crystal; symmetry; case; theory; remark; result
bixbyite In2O3; Ia-3; Ga on In's site next to interstitial O, charge 0, on the In site with 6 O at 2.13 to 2.23 Å, atom: In with 7 O at 2.15 to 2.27 Å, 2.3 Å from the defect; r²SCAN ΔSCF; such values missed their lab check, which had only other elements; "In 3d XPS chemical shift vs. the equivalent site in the defect-free crystal 0.02 eV; In 3d core-level shift with respect to the site-averaged pristine bulk value 0.03 eV; In 3d BE shift due to initial-state effects, relative to the same lattice site in the pristine bulk -0.03 eV; ΔEB(In 3d) due to final-state effects (vs. the same site in the pristine host) 0.05 eV"
CsCl-type LuHg; -; r2SCAN structure; HSE06 + Boltzmann transport with a constant mean free path; not checked against measurements; "transverse ordinary magnetoresistance Δρ/ρ0 (three-axis mean, B × mean free path = 100 T·nm) 1.1 %; transverse ordinary magnetoresistance Δρ/ρ0 (three-axis mean, B × mean free path = 1000 T·nm) 24 %; ordinary (orbital) longitudinal magnetoresistance averaged over three axes at a field–mean-free-path product of 100 T nm 0.18 %; ordinary (orbital) longitudinal magnetoresistance averaged over three axes at a field–mean-free-path product of 1000 T nm 3.4 %"
gas-phase DEA reaction BHFCl + e⁻ → BFCl + H⁻; -; -; PBE0-D3(BJ)//ωB97X-D3(BJ); not checked against measurements; 0 K thermochemical limit for the reaction 3.76 eV
La₂Al₃Ge₄; Cmce; r2SCAN structure, axes a < c < b; r²SCAN with spin–orbit coupling + Boltzmann transport with a constant mean free path; "the same calculation in r2SCAN missed its lab check; the mean Hall coefficient's sign depends on the scattering that is assumed; so anisotropic that a polycrystal's value can lie far from the mean"; "weak-field ordinary Hall coefficient at 295 K with the magnetic field along the a axis -4.00 ×10⁻¹⁰ m³/C; ordinary low-field Hall coefficient RH for B ∥ b at 295 K (negative for electrons) 3.66 ×10⁻¹⁰ m³/C; initial slope dρ_H/dB of the ordinary Hall resistivity at 295 K for B ∥ c (negative if electron-like) -4.18 ×10⁻¹⁰ m³/C; direction-averaged ordinary low-field Hall coefficient RH at 295 K (negative for electrons) -1.51 ×10⁻¹⁰ m³/C"